When Ru at an Al site of the [$\bar{1}$11] Σ7 (321) symmetric tilt grain boundary in RuAl with the CsCl structure (substituting on the most compressed Al site, one antisite atom per 1.00 nm²) is calculated with DFT-r2SCAN (remark: not checked against measurements), the segregation energy from a substitutional site in bulk RuAl (negative if bound) is -0.30 eV.